Crystal  Symmetry  System  Method  Remark  Result
non-crystalline InGaZnO₄  -  Zn atom (neighbours O at 1.88, 1.92, 2.06 and 2.08 Å; nearest metal Zn at 3.03 Å; 2.51 Å from the defect) at interstitial H (charge +1; as a hydroxyl; nearest metals Zn at 2.5 Å, Ga at 2.5 Å, In at 2.6 Å, In at 3.4 Å and In at 3.4 Å)  LAK ΔSCF on r2SCAN geometries  not checked against measurements; a learned potential made the glass; without the cell's charged background, about 0.2 eV higher per unit of positive charge  core-level Zn 2p binding-energy shift (relative to its element's mean in the defect-free film) 0.02 eV
glassy MgSiO₃  -  reaction Si-O + H2O → Si-OH + H-O of one molecule with one Si-O bond, one reaction site chosen for a low transition state: 1.6 Å bond, attacked Si 4-fold coordinated by O, leaving O linked to 1 Si and 3 Mg, making angles of 116°, 118° and 139° with the bond  r2SCAN+rVV10  this method missed its lab check on reaction energies; a learned potential made the glass; other bonds change too; the search is unsure in glasses with a metal; the attacked bond doesn't fully break; counted from a lower form of the glass  reaction energy (from the free gas and the empty glass, negative if favourable) -0.22 eV
bare Mo(110) versus amorphous SiO2 with 4.1 OH per nm²  -  initial uptake of MoCl5 after the inhibitor N,N-dimethylaniline (100 Pa; a full layer wherever it stays), precursor at 10 Pa  transition-state theory on r2SCAN+rVV10 (no better than guessing on published processes)  this method missed its lab check on sticking probabilities; first steps on ideal surfaces, not a film's selectivity; one patch of a glass that a learned potential made; the slab has a lower form; this approach missed its lab check on selectivity; uptake on Mo(110) may be too high; uptake on SiO2 may be too low  log10 of the uptake rate on Mo(110) over that on SiO2 (250 °C) 1.0; log10 of the uptake rate on Mo(110) over that on SiO2 (400 °C) 1.8; log10 of the uptake rate on Mo(110) over that on SiO2 (550 °C) 2.2
Al substituting for Sc at the Σ3 (112)[1-10] symmetric tilt grain boundary in L1_2 Al₃Sc  -  most stable site, one antisite atom per 1.64 nm²  DFT-r2SCAN  -  shortest Al-Al distance from the antisite atom 2.83 Å; shortest Al-Sc distance from the antisite atom 2.88 Å; Bader charge of the Al antisite atom -0.22 e; Voronoi volume of the Al antisite atom 18.7 Å³
pristine Mo(110)  -  reaction [C6H17N2Si]* + Mo(C6H6)2 → [C6H17N2Si]Mo(C6H6)* + C6H6 at a full inhibitor layer of bis(dimethylamino)dimethylsilane (bound by SiMe2(NMe2)2 → SiC6H17N2* + ½ H2; 2.0 per nm²), cell footprint 1.54 nm², gas pressure set to 10 Pa  transition-state theory on r2SCAN+rVV10  not checked against measurements; a spectator ligand has slipped on or left its metal; a structure isn't fully relaxed; from a constrained structure, not a true saddle; with estimated vibrations  log10 of the net rate per site in s⁻¹, ignoring competing reactions (150 °C) -23.7; log10 of the net rate per site in s⁻¹, ignoring competing reactions (250 °C) -18.6; log10 of the net rate per site in s⁻¹, ignoring competing reactions (350 °C) -15.3
bixbyite In2O3  Ia-3  Bi on In's site, on the In site with 6 O neighbours at a mean 2.19 Å, net spin 0 μB at charge +2 and 1 μB at charge +1, in a metastable form at charge +2  DD-r2SCAN  the host also self-traps holes; such values missed their lab check  vertical emission energy if radiative (hole capture at charge +1) 1.11 eV
cubic BAs  F-43m  Co on B's site, net spin 2 μB at charge 0 and 3 μB at charge -1  DFT-r2SCAN  such values missed their lab check  relaxation energy (charge 0, from the geometry of charge -1) 0.06 eV; Huang Rhys factor (charge 0, from the geometry of charge -1) 2.7; effective phonon energy (charge 0, along the 0/-1 configuration coordinate) 21 meV; relaxation energy (charge -1, from the geometry of charge 0) 0.08 eV; Huang Rhys factor (charge -1, from the geometry of charge 0) 3.3; effective phonon energy (charge -1, along the 0/-1 configuration coordinate) 23 meV
amorphous Ga2O3  -  Ga atom (bonded to 4 O at 1.86 to 1.91 Å), defect-free, quenched sample 2  r2SCAN with semicore states  such values missed their lab check; a learned potential made the glass  quadrupole coupling C_Q of ⁷¹Ga 9.1 MHz
one Ga atom on free-standing monolayer 1H-MoSe2 with two Se vacancies, one in each face and as close as they can be  -  where it lands, in a periodic sheet of 79 atoms  r2SCAN+rVV10  -  highest filled level relative to the vacuum (on the atom's side) -4.99 eV; lowest empty level relative to the vacuum (on the atom's side) -4.45 eV
N(CH₃)₂/TiN(100), N/Ti-terminated surface  -  surface cell area 1.07 nm²  rev-vdW-DF2  -  work function (3.7 per nm²) 3.37 eV; mean Bader charge per adsorbate (3.7 per nm²) -0.48 e; work function (4.7 per nm²) 3.34 eV; mean Bader charge per adsorbate (4.7 per nm²) -0.47 e; work function (5.6 per nm²) 3.21 eV; mean Bader charge per adsorbate (5.6 per nm²) -0.47 e
gas-phase dissociative electron attachment e⁻ + SeHEt → SeEt + H⁻  -  -  PBE0-D3(BJ)//ωB97X-D3(BJ)  not checked against measurements  thermochemical threshold energy at 0 K 2.54 eV
the gas-phase dissociative electron attachment e⁻ + V(OMe)2 → V(OMe) + OCH3⁻  -  -  CCSD(T)//ωB97X-D3(BJ)  not checked against measurements  thermochemical threshold energy at 0 K 3.56 eV
As occupying Si sites at the coincidence-lattice interface of tetragonal WSi₂(110) against Ta-terminated TaN(0001) (WC structure)  -  0.71 nm² of interface per solute atom, surface cell ratio 4:9, relative rotation 0.2°, residual TaN strain 3.1% / 2.3%  DFT-r2SCAN  not checked against measurements; an idealized interface, with no sites tried inside the TaN  segregation energy from a substitutional site in bulk WSi2 (negative if bound) (most stable site) -0.43 eV
non-crystalline HfO₂ with 6.7 surface OH groups per square nanometer  -  reaction PH3 → PH2* + H*, cell footprint 1.19 nm², gas pressure set to 10 Pa  transition-state theory on optB88-vdW//r2SCAN+rVV10  r2SCAN+rVV10 missed its lab check on sticking probabilities; a lower path may exist; one patch of a glass that a learned potential made; other bonds change too; the product can fall back, so it assumes a further step that takes 1 s; with estimated vibrations  log10 of the net rate per site in s⁻¹, ignoring competing reactions (150 °C) -27.1; log10 of the net rate per site in s⁻¹, ignoring competing reactions (250 °C) -24.2; log10 of the net rate per site in s⁻¹, ignoring competing reactions (350 °C) -22.2; log10 of the net rate per site in s⁻¹, ignoring competing reactions (450 °C) -20.8
gas-phase reaction SiH3(CF3) → SiH2 + CHF3  -  -  r2SCAN-D4//PBE0-D3(BJ)  the same calculation in ωB97M-V missed its lab check  activation enthalpy at 298 K (one step) 279.9 kJ/mol
the gas-phase reaction [La(SH)3]2 → 2 La(SH)3  -  -  a collision-limit estimate on ωB97M-V//PBE0-D3(BJ)  not checked against measurements  log10 of an upper bound on the high-pressure rate constant in s⁻¹ (200 °C) -10.3; log10 of an upper bound on the high-pressure rate constant in s⁻¹ (300 °C) -5.1; log10 of an upper bound on the high-pressure rate constant in s⁻¹ (400 °C) -1.4